rVV10 gives triclinic C4H6N2Te4 (space group P-1, no. 2) (under 1 GPa) a harmonic average of the effective mass of holes over crystal directions of 0.525 m_0.
MS2 predicts that tetragonal CS2 (space group P42/mnm, no. 136) (under 1.5 GPa) (remark: doubtful) has a harmonic average of the effective mass of holes over crystal directions of 0.850 m_0.
r²SCAN gives Al3NbO7 (space group Pnma) (remark: doubtful) a harmonic average of the effective mass of holes over crystal directions of 4.011 m_0.
GGA-PBEsol predicts that monoclinic MgHg2S3 (magnesium mercury sulfide) (space group Cm, no. 8) (ordered Cm structure) has a harmonic average of the effective mass of holes over crystal directions of 0.181 m_0, a highest phonon frequency at q = 0 for the cell used in the calculation of 338.5 cm^-1, a median optical transition energy of 4.098 eV and a total energy with respect to the Cc-ordered phase of 1.096 meV atom⁻¹.
GGA-PBEsol predicts that Rb4O8ICl3 (space group Imm2) (-1% uniaxial strain along [010]) has a harmonic average of the effective mass of holes over crystal directions of 1.675 m_0, an elastic strain energy of 0.239 meV atom⁻¹ and a σ (uniaxial, tension positive) of -0.264 GPa.
GGA-PBEsol predicts that rhombohedral NaYO2 (sodium yttrium oxide) (space group R-3m, no. 166) (remark: doubtful) has a harmonic average of the effective mass of holes over crystal directions of 1.052 m_0.
r2SCAN+D3(BJ) predicts that orthorhombic C2N2S3 (space group Pnma, no. 62) (under 2 GPa) has a harmonic average of the effective mass of holes over crystal directions of 2.131 m_0.
r2SCAN+D3(BJ) gives triclinic C10H6S2 (space group P-1, no. 2) (remark: doubtful) a harmonic average of the effective mass of holes over crystal directions of 2.804 m_0.
r²SCAN predicts that triclinic Cs2SnPbSe6 (cesium tin lead selenide) (space group P1, no. 1) has a harmonic average of the effective mass of holes over crystal directions of 1.842 m_0.
WC predicts that ZnHfO3 (space group R-3) (remark: doubtful) has a harmonic average of the effective mass of holes over crystal directions of 1.581 m_0.
AM05+U predicts that orthorhombic Cs2Rb2NiPdSe4 (space group Pmm2, no. 25) has a harmonic average of the effective mass of holes over crystal directions of 1.105 m_0.
AM05 gives tetragonal MgAg2ZrSe4 (magnesium silver zirconium selenide) (space group I-4, no. 82) (+1.2% biaxial strain parallel to (001)) a harmonic average of the effective mass of holes over crystal directions of 1.064 m_0.
r²SCAN gives LaSn2TaO6 (space group R-3) a harmonic average of the effective mass of holes over crystal directions of 0.702 m_0.
TASK predicts that monoclinic Rb2BaZn2S4 (rubidium barium zinc sulfide) (space group C2/m, no. 12) (remark: doubtful) has a harmonic average of the effective mass of holes over crystal directions of 1.282 m_0.
r²SCAN gives monoclinic La2TaNbO8 (lanthanum tantalum niobium oxide) (space group C2, no. 5) (remark: doubtful) a harmonic average of the effective mass of holes over crystal directions of 1.949 m_0.
r²SCAN gives hexagonal LuIn3C3 (lutetium indium carbide) (space group P63/mmc, no. 194) a harmonic average of the effective mass of holes over crystal directions of 0.160 m_0, a shear modulus (VRH average) of 81.79 GPa, a modulus of elasticity (Hill average) of 201.1 GPa, a C11 of 267.5 GPa and a C12 of 96.83 GPa.
GGA-PBEsol gives hexagonal TlPbGeO3F (space group P-6m2, no. 187) a harmonic average of the effective mass of holes over crystal directions of 1.114 m_0.
WC predicts that K2NiF4-type Sr2SnO4 (space group I4/mmm, no. 139) (under 3 GPa) has a harmonic average of the effective mass of holes over crystal directions of 1.329 m_0.
rev-vdW-DF2 predicts that Ga2STe2 (space group C2/m) (+2.4% shear strain between [001] and [010]) has a harmonic average of the effective mass of holes over crystal directions of 0.353 m_0, an elastic strain energy of 0.400 meV atom⁻¹ and a τ of 0.172 GPa.
rev-vdW-DF2 predicts that triclinic NbI5 (niobium iodide) (space group P-1, no. 2) (under 2 GPa) has a harmonic average of the effective mass of holes over crystal directions of 0.443 m_0.
r²SCAN gives trigonal SrAlGeH (space group P3m1, no. 156) a harmonic average of the effective mass of holes over crystal directions of 5.504 m_0.
LDA predicts that monoclinic KTaI6 (potassium tantalum iodide) (space group C2/m, no. 12) has a harmonic average of the effective mass of holes over crystal directions of 1.529 m_0.
LDA predicts that monoclinic AuCl3 (gold chloride) (space group P21/c, no. 14) (+1% biaxial strain parallel to (001)) (remark: doubtful) has a harmonic average of the effective mass of holes over crystal directions of 2.991 m_0.
LDA gives rhombohedral AsAt3 (space group R-3, no. 148) a harmonic average of the effective mass of holes over crystal directions of 0.788 m_0.
BLYP gives cubic GeHfO3 (space group Pm-3m, no. 221) (under 12 GPa) (remark: doubtful) a harmonic average of the effective mass of holes over crystal directions of 1.596 m_0.
TASK predicts that tetragonal BeZn4Se5 (beryllium zinc selenide) (space group I-4, no. 82) (lattice fixed to that of BeCd4Se5) has a harmonic average of the effective mass of holes over crystal directions of 0.376 m_0.
HSE06+D3 gives monoclinic C5FeO5 (space group C2/c, no. 15) (under 2 GPa) (remark: doubtful) a harmonic average of the effective mass of holes over crystal directions of 5.296 m_0.
AM05 gives trigonal Cs2PtC6N6 (space group P-31m, no. 162) (remark: doubtful) a harmonic average of the effective mass of holes over crystal directions of 6.121 m_0.
LDA predicts that triclinic C7H6ClNO2 (space group P-1, no. 2) (under 6 GPa) has a harmonic average of the effective mass of holes over crystal directions of 1.991 m_0.
GLLB-SC predicts that tetragonal LiCd2GaS4 (lithium cadmium gallium sulfide) (space group I-4, no. 82) (biaxially strained by +4.5% in the (001) plane, cell otherwise fixed) has a harmonic average of the effective mass of holes over crystal directions of 0.771 m_0.
GGA-PBEsol gives monoclinic FrAgSnCl2F4 (space group C2, no. 5) (+1.6% biaxial strain parallel to (001)) (remark: doubtful) a harmonic average of the effective mass of holes over crystal directions of 5.854 m_0.
SCAN gives a 2D sheet of ScAlCl6 (scandium aluminum chloride) (both in-plane lattice constants changed by +1.5%) (remark: doubtful) a harmonic average of the effective mass of holes over crystal directions of 1.600 m_0.